r²SCAN+rVV10 gives the reaction O-H* + AlMe2(OiPr) → O-AlMe(OiPr)* + CH4 (first ligand exchange) on anatase TiO₂(001) ALD starting surface with 4.7 terminal hydroxyls (OH) per nm² (A = 1.28 nm² per surface cell) (remark: this method missed its lab check on barriers; a barrierless path may exist) a forward reaction barrier from the adsorbed state of 0.73 eV, an E_TS relative to separated reactants of -1.61 eV and a reverse activation energy from the adsorbed products of 1.63 eV.
r²SCAN+rVV10 gives the reaction O-H* + Ta(NMe2)5 → O-Ta(NMe2)4* + HNMe2 (first ligand exchange) on hydroxylated wurtzite ZnO(0001), with 5.6 bridging OH per nm² (1.08 nm² cell) (remark: this method missed its lab check on barriers; the polar slab has an unscreened field) a forward reaction barrier from the adsorbed state of 0.26 eV, an E_TS relative to separated reactants of -1.36 eV and a reverse activation energy from the adsorbed products of 0.07 eV.
ωB97M-V//r²SCAN+rVV10 predicts that the ligand transfer F* + AlCl2(CH3) → Cl* + AlFCl(CH3), which hands Cl to a top Al atom (originally bonded to 2 O and 2 F) on (0001) surface of fluorinated α-Al₂O₃, 10.2 F atoms/nm² (surface area of 1.37 nm² per cell) (remark: r2SCAN+rVV10 missed its lab check on barriers; a higher saddle may lie on the way; a lower path may exist; the starting site has a lower form) has an intrinsic barrier from the adsorbed state of 0.61 eV, a transition state energy with respect to the separated reactants of -1.04 eV and a reverse activation energy from the adsorbed products of 0.36 eV.
HSE06-D3(BJ)//r²SCAN+rVV10 with a ωB97M-V cluster correction gives the etch step (*Ge)SiF3 + HCl(g) → *GeH + SiClF3(g) (HCl breaking the last Si-Ge back bond) on H-covered Ge(111) with one adatom bound to each topmost Ge (simulation cell of 1.25 nm²) (remark: r2SCAN+rVV10 missed its lab check on barriers) a ΔE‡ relative to the adsorbed reactants of 1.82 eV, a TS energy relative to isolated reactants of 1.62 eV, a reverse activation energy relative to the adsorbed products of 2.36 eV and a largest forward energy span between any two states of the reaction profile, including desorption of 1.82 eV.
HSE06-D3(BJ)//r²SCAN+rVV10 gives the etch step (*Ge)(*Si)Ge(OH)2 + H2O(g) → (*Ge)Ge(OH)3 + *SiH (H2O breaking the Ge-Si back bond; once the site has reacted with 1 H2O) on Si0.5Ge0.5(100)-(2×1), with one H on each dimer atom (at the Ge that starts bonded to O at 1.79, O at 1.80, Si at 2.40 and Ge at 2.44 Å, whose 2.40 Å bond breaks, 1.22 nm² cell) (remark: r2SCAN+rVV10 missed its lab check on barriers; one random arrangement of the alloy) a ΔE‡ relative to the adsorbed reactants of 1.72 eV, a TS energy relative to isolated reactants of 1.26 eV and a reverse activation energy of 1.12 eV.
rev-vdW-DF2//r²SCAN+rVV10 predicts that the reaction N-H* + V(NMe2)4 → N-V(NMe2)3* + HNMe2 (first ligand exchange) on β-Si₃N₄(0001) with 6.0 surface NH₂ and 6.0 surface NH species per square nanometre (A = 1.50 nm² per surface cell) (remark: r2SCAN+rVV10 missed its lab check on barriers) has a forward reaction barrier from the adsorbed state of 1.42 eV, an E_TS relative to separated reactants of 0.91 eV and a reverse activation energy from the adsorbed products of 0.12 eV.
ωB97M-V//r²SCAN+rVV10 predicts that the reaction TiCl3* → TiCl2* + Cl* (further dissociation; following TiCl4 → TiCl3* + Cl*; the grafted Ti is bonded to two O of the surface) on bare ZrO₂(1̄11) slab of the monoclinic polymorph (A = 1.33 nm² per surface cell) (remark: not checked against measurements) has an E_a of 0.07 eV and a reverse activation energy of 0.23 eV.
HSE06-D3(BJ)//r²SCAN+rVV10 predicts that the reaction GeH4(g) → GeH3* + H* (dissociative adsorption; GeH3 goes to the C atom and H to the Si atom) at two bonded surface atoms (bare Si and bare C) on otherwise hydrogen-covered (112̄0) face of 4H-SiC (in-plane supercell area of 1.07 nm²) (remark: r2SCAN+rVV10 missed its lab check on barriers) has a barrier height ΔE‡ referenced to the adsorbed reactant state of 0.22 eV, a TS energy relative to isolated reactants of -0.32 eV, a reverse activation energy of 2.45 eV and a largest energy rise from any state to any later state along the reaction coordinate of 0.22 eV.
RPBE//r²SCAN+rVV10 gives the ligand transfer F* + TiCl4 → Cl* + TiFCl3, which hands Cl to a top Sc atom (originally bonded to 5 F; already with 2 Cl in place of as many F) on fivefold-coordinated site on ScF₃(100) (surface area of 1.62 nm² per cell) (remark: r2SCAN+rVV10 missed its lab check on barriers; a higher saddle may lie on the way; a lower path may exist; other bonds change too; the saddle covers only part of the step) an intrinsic barrier from the adsorbed state of 0.23 eV, a transition state energy with respect to the separated reactants of 0.30 eV, a reverse activation energy from the adsorbed products of 0.04 eV and an effective activation energy E_a,eff (largest uphill climb from any state to a later one, desorption included) of 0.30 eV.
HSE06-D3(BJ)//r²SCAN+rVV10 gives the reaction AsH3(g) + Cl* → AsH2* + HCl(g) (exchange with a surface group; the two bonds swap partners) at a surface Sn atom next to Ge on Ge(001)-(2×1):Cl (A = 2.56 nm² per surface cell) (remark: not checked against measurements) a forward reaction barrier from the adsorbed state of 0.71 eV, an E_TS relative to separated reactants of 0.43 eV, a reverse activation energy from the adsorbed products of 0.74 eV and a maximum uphill energy along the full pathway through desorption, from any state to any later one of 0.71 eV.
ωB97M-V//r²SCAN+rVV10 with a CCSD(T) cluster correction predicts that the reaction Ga(CH3)3(g) + H* → Ga(CH3)2* + CH4(g) (exchange with a surface group; the two bonds swap partners) at a surface Si atom on hydrogen-covered silicon (111) surface (A = 1.15 nm² per surface cell) (remark: not checked against measurements) has a forward reaction barrier from the adsorbed state of 1.37 eV, an E_TS relative to separated reactants of 0.95 eV, a reverse activation energy from the adsorbed products of 2.04 eV and a maximum uphill energy along the full pathway through desorption, from any state to any later one of 1.37 eV.
RPBE//r²SCAN+rVV10 gives the etch step (*O)3Si(OH) + HF(g) + H2O(g) → (*O)2SiF(OH) + *OH + H2O(g) (HF breaking the Si-O back bond, with H2O as the proton's relay) on amorphous SiO₂ carrying 2.1 O-bound trimethylsilyl groups and 2.1 OH on each square nanometer (reacting Si initially has O nearest neighbors at 1.60, 1.61, 1.62 and 1.65 Å and loses its bond to the one at 1.61 Å, 1.45 nm² cell) (remark: r2SCAN+rVV10 missed its lab check on barriers; a higher saddle may lie on the way; a lower path may exist; one patch of a glass that a learned potential made; one site of one small amorphous model) a ΔE‡ relative to the adsorbed reactants of 1.88 eV and a TS energy relative to isolated reactants of 1.31 eV.